First-principles data

monoclinic Sn3GeSi2N8 [Pm], biaxially strained by -0.75% in the (100) plane by PBEsol -> average electron effective mass 0.25 m_0
aluminium antimonide, uniaxially strained by -1% along [111] by PBEsol (remark: doubtful: the k-points may have missed a band edge, or a crossing of bands) -> average electron effective mass 0.34 m_0; vs experiment: unstrained AlSb (zincblende, F-43m): electron mass = 0.39 m_e
rhombohedral Li7TaO6 [R3], biaxially strained by +1% in the (0001) plane by r²SCAN (remark: doubtful) -> average electron effective mass 2.73 m_0
monoclinic zirconium oxide [P21/c], (001)-plane biaxial strain: -4.5%, cell clamped out of plane by PBEsol -> average electron effective mass 1.22 m_0
Mg2AsI [R3m] by r2SCAN+D3(BJ) -> average electron effective mass 0.20 m_0
monoclinic Cd2Bi2S4IBr [Cm], biaxially strained by +3.6% in the (001) plane by PBEsol -> average electron effective mass 0.29 m_0
tetragonal Ba2SnTiO6 [P4/mmm], biaxially strained by -3% in the (001) plane by PBE (remark: doubtful) -> average electron effective mass 0.65 m_0
Ge2Sc2O5 [P-3m1] by r2SCAN+rVV10 -> average electron effective mass 0.59 m_0
trigonal Cd5MnS5Se [P3m1], at 0.5 GPa by r2SCAN+rVV10 -> average electron effective mass 0.14 m_0
monoclinic GaAlBN3 [Cm], at 16 GPa by LDA -> average electron effective mass 0.57 m_0
cubic Pb2SnTiO6 [Fm-3m] by r²SCAN -> average electron effective mass 0.30 m_0
orthorhombic CaIn2Se4 [Aem2] by PBEsol -> average electron effective mass 0.19 m_0
trigonal Zn2GeSe3 [P3m1] by LDA+SOC -> average electron effective mass 0.53 m_0
HfZrN2Br2, sheet, +6% uniaxial strain in its plane, at right angles to a shortest lattice vector, other dimensions held by LDA -> average electron effective mass 0.65 m_0
trigonal Sc5GaN6 [P-3m1] by r²SCAN -> average electron effective mass 0.33 m_0
monoclinic In4GaScN6 [Cm] by optB88-vdW -> average electron effective mass 0.14 m_0
monoclinic CdHg2Te3 [C2] by PBEsol (remark: doubtful) -> average electron effective mass 0.41 m_0
rhombohedral LiAsNF [R3m] by PBE+D3(BJ) -> average electron effective mass 0.63 m_0
tetragonal Ga4Al3As6Sb [I-4m2] by PBEsol -> average electron effective mass 0.06 m_0
monoclinic Pb3SnTi2O9 [Cm] by LDA+U -> average electron effective mass 1.33 m_0
trigonal magnesium orthogermanate [P-3m1], biaxially strained by +1% in the (0001) plane by r²SCAN -> average electron effective mass 0.39 m_0
Pb4HgSeTe4 [R3m] by rev-vdW-DF2 -> average electron effective mass 0.22 m_0
rhombohedral Cu3TeS3Cl [R3m], biaxially strained by -1.6% in the (10-10) plane by LAK (remark: doubtful) -> average electron effective mass 0.99 m_0
tetragonal Cs2InGaSe4 [I-42m] by mBJ -> average electron effective mass 0.47 m_0
orthorhombic InAlPAs [Pmm2], uniaxially strained by +2% along [100] by PBEsol -> average electron effective mass 0.10 m_0
rhombohedral calcium carbodiimide [R-3m], biaxially strained by +0.5% in the (0001) plane by r²SCAN -> average electron effective mass 0.59 m_0
cubic BaTiO3 [Pm-3m], -4.5% biaxial strain in the (110) plane by PBEsol -> average electron effective mass 0.50 m_0; vs experiment: BaTiO3 (P4mm): electron mass = 6.5 m_e (n-type)
Ge7Si5 [R3] by PBEsol (remark: doubtful: the gap is so narrow that the bands may be inverted) -> average electron effective mass 0.26 m_0
ScInAl2N4 [P3m1], -2.25% biaxial strain in the (11-20) plane by LDA -> average electron effective mass 0.29 m_0
theta-aluminium oxide [C2/m], (001)-plane biaxial strain: +2%, cell clamped out of plane by revPBE+D3(BJ) -> average electron effective mass 0.37 m_0
W3MoO12 [I4mm], -0.8% uniaxial strain along [110] by r²SCAN -> average electron effective mass 0.27 m_0
InGe2SbS5, 2D slab, in-plane εxx = εyy = +3.6% by r²SCAN -> average electron effective mass 0.31 m_0